First-principles data

Q: What does r2SCAN meta-GGA give for an In atom (with a share of the trapped electrons; neighbours O at 2.15, 2.16, 2.21 and 2.23 Å; nearest metal In at 2.89 Å; 2.04 Å from the defect) at an O vacancy (charge 0; the missing O was bonded to 2 In and 1 Ga; nearest metals In at 1.9 Å, In at 2.0 Å, Ga at 2.9 Å, Zn at 3.9 Å and Zn at 4.0 Å) in low-density amorphous InGaZnO₄ (5.53 g/cm³) (remark: a learned potential made the glass)?
A: The change in atomic-sphere s occupancy Δn_s (same atom, with the defect minus without) is 0.09.